Simulation summary

When the reaction 5/2 [Al(N(CH3)2)3]2(g) + TaBr5(g) → Ta(s) + 5 Al(N(CH3)2)2Br(g) + 5 CH3NCH2(g) + 5/2 H2(g) is calculated with optB88-vdW//rev-vdW-DF2 (remark: this method missed its lab check, putting depositions too far uphill), the electronic reaction energy ΔEr is 10.85 eV, the Gibbs free energy of reaction at 200 °C and 1 bar partial pressure of each gas is 2.37 eV, the Gibbs free energy of reaction at 300 °C and 1 bar partial pressure of each gas is 0.82 eV and the Gibbs free energy of reaction at 400 °C and 1 bar partial pressure of each gas is -0.73 eV.

We ran r2SCAN+rVV10 on tetragonal (P42/nmc) ZrO2 with Gd on 6.25% of the cation sites and compensating vacancies on 1.56% of the O sites (clamped to the polar phase's (001) plane at -2% biaxial strain, in its own lowest orientation, one quasi-random Zr30Gd2O63 cell) (remark: not checked against measurements) and found that its shortest cell edge in the pseudocubic setting is 4.986 Å, its median of the three pseudocubic lattice parameters is 5.147 Å and its largest of the three pseudocubic cell lengths is 5.171 Å.

We ran r2SCAN-D4//ωB97X-D3(BJ) on the gas-phase abstraction Ni(acac)2 + CH3 → Ni(CH3C(O)CHC(CH2)O)(acac) + CH4 (acac: acetylacetonate) (remark: the same calculation in ωB97M-V missed its lab check on activation energies; a ground state's spin is unsure) and found that its activation enthalpy ΔH‡ at 298 K (quartet pathway, relative to isolated reactants) is 21.4 kJ mol⁻¹.

We ran HISS on an As dangling bond (backed by one As, one Ga and one In) with added OH near the interface of Al2O3 on As-terminated In0.5Ga0.5As(001) (at a depth of 0.9 Å in In₀.₅Ga₀.₅As, measured from interface 1 between its upper As-terminated (001) face and Al₂O₃) (remark: one site in one model; the carrier is trapped on other atoms nearby; the site was built around H, so may be tight; a lower structure may be missing; the passivant also bonds to other atoms; a nearby site is lower; a lower state of another sort isn't counted; not checked against measurements) and found that its binding energy with respect to a gas-phase OH radical, positive when bound, with charge q = 0 before and after is 3.39 eV.

We ran r2SCAN on a suspended (111)-oriented film, 0.66 nm in thickness, of cubic Rh [Fm3̄m, No. 225] (3-atomic-layer-thick film) (remark: not checked against measurements) and found that its energy ΔE above the bulk crystalline phase (T = 0 K) is 0.576 eV/atom and its surface excess energy based on nominal area at 0 K is 2.21 J/m^2.

When Sc incorporated on the In sublattice (Sc_In) in rhombohedral GaInO₄Zn [R3m, No. 160] is calculated with r2SCAN, the nearest-neighbor Sc-O distance (charge state 0) is 2.14 Å and the Δr(Sc) from the lattice site, q = 0 is 0.01 Å.

When the gas-phase reaction Ni(acac)2 → Ni(acac)(CH3) + CH3C(O)CHCO (acac: acetylacetonate) is calculated with RPBE//PBE0-D3(BJ) (remark: not checked against measurements; a ground state's spin is unsure), the enthalpy of reaction at 298 K is 240.0 kJ mol⁻¹.

We ran rev-vdW-DF2 on Al(N(CH₃)₂)I2 on the Al/Sc-terminated Al₃Sc(111) surface (remark: this method missed its lab check) and found that its binding energy to the surface (negative if bound) is -2.39 eV and its reaction energy of formation from solid aluminum and the gases CH₄, NH₃, HI and H₂ is -2.71 eV.

We ran transition-state theory on rev-vdW-DF2//r2SCAN+rVV10 on the reaction O-H* + HfCl4 → O-HfCl3* + HCl at a full inhibitor layer of bis(dimethylamino)dimethylsilane (bound by SiMe2(NMe2)2 + H* → SiC4H12N* + C2H7N; 2.0 per nm²) on amorphous TiO₂ with 4.1 OH/nm² (1.46 nm² supercell, gas pressure 10 Pa) (remark: not checked against measurements; from a constrained structure, not a true saddle; one patch of a glass that a learned potential made; the products lie above the transition state; with estimated vibrations) and found that its activation energy for reaction out of the adsorbed state from the Arrhenius equation at 250 °C is 0.47 eV, its log10 of the surface reaction rate constant relative to the adsorbed state, k in s⁻¹, T = 250 °C is 8.6 and its decadic logarithm of the reaction probability per incident molecule at 250 °C is -1.1.

We ran r2SCAN+rVV10 on Cu3Zn surface alloy on Cu(111), confined to the top layer (remark: the added element's arrangement is assumed) and found that its d-band center position of Cu in the first atomic layer, with EF as zero is -2.75 eV and its d-band center position of Zn in the first atomic layer, with EF as zero is -7.20 eV.

When the reaction N-H* + Si2H6 → N-SiH3* + SiH4 (first ligand exchange) on β-Si₃N₄(0001) bearing 6.0 NH₂ groups and 6.0 NH groups per nm² (1.50 nm² supercell) is calculated with r2SCAN+rVV10, the r(Si-N), bond formed, in the product geometry is 1.71 Å.

When the initially bare monoclinic HfO₂ (1̄11) surface after exchanging 1.5 O nm⁻² for 2 F apiece (1.31 nm² supercell) is calculated with r2SCAN+rVV10, the modification-induced vacuum level shift, measured against the potential deep inside the slab is 0.11 eV.